{"formula": "ScGaN2", "sg": "P-4m2", "xc": "PET-OMat-S (machine-learned potential)", "cell volume per atom [A^3/atom]": 13}